At the rVV10 level, CH7Ga3O in P-1 (remark: without LO-TO splitting) shows a highest phonon wavenumber at q = 0 (without LO–TO splitting) of 2080 cm^-1.
At the r2SCAN+D3(BJ) level, C5H10N2O6 in P21 (at 6 GPa) (remark: without LO-TO splitting) shows a highest phonon wavenumber at q = 0 (without LO–TO splitting) of 3666 cm^-1.
According to SevenNet-l3i5 (machine-learned potential), In4CO4 in Cmc2_1 (remark: without LO-TO splitting) has a highest phonon wavenumber at q = 0 (without LO–TO splitting) of 656 cm^-1.
At the DFT (PBEsol) level, SnCu4Pt3 in C2/m (remark: without LO-TO splitting) shows a highest phonon wavenumber at q = 0 (without LO–TO splitting) of 223 cm^-1.